Calculated properties

When the (110) HfPdAgAl surface (F-43m) (6.8 Å thin film) is calculated with hybrid DFT (HSE06), the calculated band gap is 0.00 eV.